Simulation summary

compound & space group & system & theory & remark & E_vac − E_VBM [eV] \\
\hline
Sr2ZnPBi & P21/m & (010) surface plane, thickness t = 4.5 Å & r2SCAN+SOC & - & 4.02 \\
Ra2CaWO6 & Fm-3m & (110) surface plane, thickness t = 9.0 Å & DFT (PBEsol) & doubtful: the cell isn't fully relaxed & 5.27 \\
Ga2AlNAs2 & Cm & (010) surface plane, thickness t = 3.7 Å & vdW-DF & - & 5.54 \\
ZnAlNO & Pca21 & (100) surface, 5.5 Å film & DFT (PBEsol) & - & 5.55 \\
AsO2 & - & bromine on the oxygen site (site 1 of 3) in a sheet, 1 out of 16 & DFT (LDA) & doubtful & 6.34 \\
Cs2CaCl2I2 & I4/mmm & (100) surface, 13.5 Å film & DFT (r2SCAN) & - & 5.53 \\
Ga4SiO8 & C2/m & (110) surface plane, thickness t = 8.5 Å & HSEsol & - & 8.51 \\
Ga2GeTe & I-42d & (110) surface plane, thickness t = 4.2 Å & WC & - & 4.98 \\
MgBeZn2O4 & I-42m & (100) surface, 4.4 Å film & BEEF-vdW & - & 5.84 \\
Cd4FeOSe4 & I-4 & (100) surface plane, thickness t = 4.5 Å & hybrid DFT (HSE06) & - & 5.36 \\
In3GaAl2N6 & C2 & (100) surface, 5.0 Å film & r2SCAN+D3(BJ) & - & 5.18 \\
ZnWO4 & P21/c & (001) surface, 7.7 Å film & r2SCAN+rVV10 & - & 7.42 \\
Sn3SeTe2 & P-3m1 & (11-20) surface plane, thickness t = 4.4 Å & revTPSS & - & 4.72 \\
La2O3 & R-3c & (0001) surface, 5.1 Å film & DFT (r2SCAN) & - & 3.53 \\
marrite (AgPbAsS3) & - & (001) surface plane, thickness t = 10.9 Å & WC & - & 5.30 \\
ZrSi2O6 & C2/c & (001) surface plane, thickness t = 7.6 Å & r2SCAN+rVV10 & - & 6.86 \\
ZrTeSe4 & P2/m & sheet, 1 layer thick & mTASK & - & 5.67 \\
InGa2Te3 & Cm & sheet, 1 layer & HLE16 & - & 6.43 \\
Ge5Si4C & R3m & (11-20) surface, 7.6 Å film & DFT (PBEsol) & - & 4.69 \\
Ra2TlTaO6 & Fm-3m & (110) surface plane, thickness t = 6.0 Å & DFT (r2SCAN) & - & 5.58 \\
Al2AsSb & P3m1 & (11-20) surface, 10.4 Å film & hybrid DFT (HSE06) & - & 5.40 \\
CaMgF4 & C2/c & (001) surface, 7.8 Å film & DFT (PBEsol) & - & 7.53 \\
Ga4Al2AsSb5 & C2 & (100) surface plane, thickness t = 19.2 Å & HSE12s & - & 5.07 \\
CsLiTeCl6 & P312 & (11-20) surface, 6.6 Å film & HSE03 & - & 7.15 \\